According to r2SCAN, Co4 Fe9 Si3 (space group Fm-3m) has a mass density of 7.69 g cm⁻³, a signed distance to the hull of all other phases (positive above) of 26 meV atom⁻¹, an energy of cohesion of 4.94 eV per atom and a total density of states (TDOS) at EF of 0.70 per eV per atom. According to r2SCAN, Ta5Nb6Re3Os4 (space group Cmmm) has a mass density of 15.62 g cm⁻³, an energy of cohesion of 7.76 eV per atom and a total density of states (TDOS) at EF of 0.37 per eV per atom. At the PBE level, PrIrGe (space group Pnma) shows a mass density of 10.93 g cm⁻³, a signed distance to the hull of all other phases (positive above) of -2 meV atom⁻¹ and a total density of states (TDOS) at EF of 0.53 per eV per atom. According to r2SCAN+U, F6 Li1 Mo1 Pd1 (space group P4_2nm) has a mass density of 4.70 g cm⁻³ and a signed distance to the hull of all other phases (positive above) of 78 meV atom⁻¹. At the r2SCAN+rVV10 level, Pt1 Si1 Ti1 (space group F-43m) shows a mass density of 8.97 g cm⁻³, a signed distance to the hull of all other phases (positive above) of 35 meV atom⁻¹ and an energy of cohesion of 6.32 eV per atom. At the r2SCAN level, HgCdAl4O8 (space group F-43m) shows a mass density of 6.11 g cm⁻³, a signed distance to the hull of all other phases (positive above) of 72 meV atom⁻¹ and an energy of cohesion of 5.29 eV per atom. At the vdW-DF-cx level, BaPb2I6 (space group R-3) shows a mass density of 5.44 g cm⁻³. According to r2SCAN+U, CrAsO4 (space group P-421m) has a mass density of 5.54 g cm⁻³. At the PBE level, Ba1 Ir1 Si1 (space group P4/nmm) shows a mass density of 6.97 g cm⁻³, a signed distance to the hull of all other phases (positive above) of -27 meV atom⁻¹, an energy of cohesion of 5.33 eV per atom and a total density of states (TDOS) at EF of 0.74 per eV per atom. At the r2SCAN+rVV10 level, Li1 Sc1 Sr1 Te3 (space group Cmcm) shows a mass density of 5.10 g cm⁻³ and an energy of cohesion of 4.11 eV per atom. According to r2SCAN, Co1 Fe2 Se4 (space group C2/m) has a mass density of 5.89 g cm⁻³, an energy of cohesion of 3.75 eV per atom and a total density of states (TDOS) at EF of 0.24 per eV per atom. According to r2SCAN, B1 Ba2 Ca1 N3 (space group P4/mmm) has a mass density of 4.59 g cm⁻³ and an energy of cohesion of 4.83 eV per atom. According to r2SCAN+U, Cr1 Fe1 H2 O4 (space group P2_1) has a mass density of 4.46 g cm⁻³ and a signed distance to the hull of all other phases (positive above) of 3 meV atom⁻¹. Experimentally, CoFe2O4 (Fd-3m) has a density of 5.29 g/cm³ (inverse spinel, 298 K, X-ray density). According to r2SCAN+rVV10, spinel CoFe2O4 (space group Fd-3m) has a mass density of 5.33 g cm⁻³, an energy of cohesion of 5.30 eV per atom and a total density of states (TDOS) at EF of 0.29 per eV per atom. At the r2SCAN level, O5 Os1 Si1 Sr1 (space group C2/c) shows a mass density of 6.45 g cm⁻³, a signed distance to the hull of all other phases (positive above) of 46 meV atom⁻¹ and an energy of cohesion of 5.99 eV per atom. At the r2SCAN level, LiCa2P (space group P63/mmc) shows a mass density of 1.87 g cm⁻³, a signed distance to the hull of all other phases (positive above) of 85 meV atom⁻¹, an energy of cohesion of 3.10 eV per atom and a total density of states (TDOS) at EF of 0.10 per eV per atom. According to r2SCAN, NbOs2Ir (space group P4/mmm) has a mass density of 18.60 g cm⁻³, an energy of cohesion of 7.75 eV per atom and a total density of states (TDOS) at EF of 0.81 per eV per atom. At the r2SCAN level, Ag1 As1 Li2 (space group P6_3/mmc) shows a mass density of 4.79 g cm⁻³, a signed distance to the hull of all other phases (positive above) of 2 meV atom⁻¹, an energy of cohesion of 2.77 eV per atom and a total density of states (TDOS) at EF of 0.04 per eV per atom. According to r2SCAN+U, CrSbO3 (space group R-3) has a mass density of 4.76 g cm⁻³ and a signed distance to the hull of all other phases (positive above) of -5 meV atom⁻¹. At the PBE level, Br3 Cs1 Ti1 (space group P6_3/mmc) shows a mass density of 4.13 g cm⁻³, a signed distance to the hull of all other phases (positive above) of 20 meV atom⁻¹ and an energy of cohesion of 3.44 eV per atom. According to r2SCAN+rVV10, PbPdTe (space group P213) has a mass density of 9.92 g cm⁻³, an energy of cohesion of 3.74 eV per atom and a total density of states (TDOS) at EF of 0.302 per eV per atom. In the lab, La1 Mn1 O3 (Pnma) shows a density of 6.84 g/cm³. At the r2SCAN+U level, La1 Mn1 O3 (space group P2_1/c) shows a mass density of 6.59 g cm⁻³ and a signed distance to the hull of all other phases (positive above) of -36 meV atom⁻¹. At the PBE level, As1 S1 Th1 (space group P4/nmm) shows a mass density of 8.33 g cm⁻³, a signed distance to the hull of all other phases (positive above) of -28 meV atom⁻¹, an energy of cohesion of 5.66 eV per atom and a total density of states (TDOS) at EF of 0.35 per eV per atom. At the r2SCAN level, Ba2AuO3Br (space group Cmcm) shows a mass density of 6.18 g cm⁻³, a signed distance to the hull of all other phases (positive above) of 60 meV atom⁻¹ and an energy of cohesion of 4.42 eV per atom.